First-principles data

Within PBE0-D3(BJ)//ωB97X-D3(BJ), gaseous CN (name: cyano radical) is found to have an AIE of 13.91 eV.
gaseous AlH2(NiPr2) (name: (diisopropylamido)dihydridoaluminium) was studied in ωB97M-V//ωB97X-D3(BJ) (remark: not checked against measurements), where its AIE equals 7.58 eV.